Calculated properties

With rev-vdW-DF2, we obtain for an antiparallel bilayer of H-WTe2 on ZrS2 in AbC CbC stacking (bottom-up stacking notation, uppercase anions, strained into a commensurate 1×1 cell) (remark: not checked against measurements; rough, as the gap is nearly or fully closed) an electrostatic potential step (vacuum above minus below) of 622.5 mV.
With optB86b-vdW, we obtain for a heterobilayer of ZrSSe over GaSe, AbbA CbA stacked, with the ZrSSe layer's S, Zr and Se planes in that order going up (bottom-up stacking notation, uppercase anions, strained into a commensurate 1×1 cell) (remark: not checked against measurements) an electrostatic potential step (vacuum above minus below) of -91.3 mV, an interlayer shear mode of rigid layers of 16.1 cm-1 and an interlayer breathing mode of rigid layers of 30.3 cm-1.
With HSE06-D3(BJ) on r²SCAN+rVV10 geometries, we obtain for a bilayer of GaSe-type GaInS2 (S-In-Ga-S from the bottom) on SnSe2 in AbC CbbC stacking (bottom-up stacking notation, uppercase anions, strained into a commensurate 1×1 cell) (remark: not checked against measurements) an electrostatic potential step (vacuum above minus below) of 367.4 mV.
Calculations on a bilayer of GaSe-type Ga2SSe (Se-Ga-Ga-S from the bottom) on SnS2 midway between AbC AccA and AbC BaaB stacking (bottom-up stacking notation, uppercase anions, strained into a commensurate 1×1 cell) with HSE06-D3(BJ) on r²SCAN+rVV10 geometries (remark: not checked against measurements) yield an electrostatic potential step (vacuum above minus below) of -195.3 mV.
Calculations on a bilayer of GaSe-type GaInTe2 (Te-Ga-In-Te from the bottom) midway between AbbA BccB and AbbA CaaC stacking (bottom-up stacking notation, uppercase anions) with rev-vdW-DF2 (remark: not checked against measurements) yield an electrostatic potential step (vacuum above minus below) of -165.5 mV.
With optB86b-vdW, we obtain for the SnSSe/SnS2 heterobilayer (SnSSe on top, ordered Se-Sn-S from the bottom) at the midpoint between the AbC AbC and AbC BcA stackings (bottom-up stacking notation, uppercase anions, strained into a commensurate 1×1 cell) (remark: not checked against measurements) an electrostatic potential step (vacuum above minus below) of -264.7 mV.
Calculations on a ZrS2-supported PtSSe layer (S-Pt-Se bottom to top) in AbC BcA registry (bottom-up stacking notation, uppercase anions, strained into a commensurate 1×1 cell) with HSE06-D3(BJ) on r²SCAN+rVV10 geometries (remark: not checked against measurements) yield an electrostatic potential step (vacuum above minus below) of 753.3 mV.
Calculations on a bilayer of GaSe-type GaInSe2 (Se-In-Ga-Se from the bottom) on SnSe2 in AbC BaaB stacking (bottom-up stacking notation, uppercase anions, strained into a commensurate 1×1 cell) with rev-vdW-DF2 (remark: not checked against measurements) yield an electrostatic potential step (vacuum above minus below) of 247.8 mV, an interlayer shear mode of rigid layers of 13.1 cm-1 and an interlayer breathing mode of rigid layers of 24.4 cm-1.
Calculations on PtSSe (Se-Pt-S from the top) on PtS2 in the AbC AbC stacking (bottom-up stacking notation, uppercase anions, strained into a commensurate 1×1 cell) with optB86b-vdW (remark: not checked against measurements) yield an electrostatic potential step (vacuum above minus below) of 682.3 mV, an interlayer shear mode of rigid layers of 31.0 cm-1 and an interlayer breathing mode of rigid layers of 28.3 cm-1.
With rev-vdW-DF2, we obtain for HfSSe (Se-Hf-S from the top) on HfS2 in the AbC AbC stacking (bottom-up stacking notation, uppercase anions, strained into a commensurate 1×1 cell) (remark: not checked against measurements) an electrostatic potential step (vacuum above minus below) of -0.2 mV, an interlayer shear mode of rigid layers of 16.2 cm-1 and an interlayer breathing mode of rigid layers of 31.6 cm-1.
With rev-vdW-DF2, we obtain for a bilayer of GaSe-type Ga2SSe (S-Ga-Ga-Se from the bottom) on HfS2 in AbC BccB stacking (bottom-up stacking notation, uppercase anions, strained into a commensurate 1×1 cell) (remark: not checked against measurements) an electrostatic potential step (vacuum above minus below) of 255.1 mV, an interlayer shear mode of rigid layers of 12.0 cm-1 and an interlayer breathing mode of rigid layers of 29.1 cm-1.